Crystal, Symmetry, System, Functional, Remark, Result
Hf2MoSi6, C222, -, PBEsol+DMFT, -, largest lasting moment of a d shell in the paramagnet 0.070 μB; largest instantaneous moment of a d shell 1.723 μB; mass enhancement of the quasiparticles 1.028
TaNi2Si2, I4/mmm, -, HSE06, -, energy of formation -0.57 eV per atom
Sr2CdP2, Cmc21, -, LAK, doubtful: it includes the strain energy of another functional's geometry, energy of formation -1.04 eV per atom
K2SrSnTe4, I-42m, [100] axis strained uniaxially by +1.5%, LDA, -, calculated band gap 0.77 eV
ordered BaSe0.5Te0.5, P4/mmm, -, PBEsol, -, volume 38.6 Å³ per atom
ordered AlP0.8As0.2, I-4, under 1.5 GPa, PBEsol, -, volume 20.6 Å³ per atom
VMnAl2, Imm2, -, MACE-MPA-0 (machine-learned potential), -, volume 12.7 Å³ per atom
Ca2Mg3Cu, R-3m, -, PBEsol, -, volume 24.4 Å³ per atom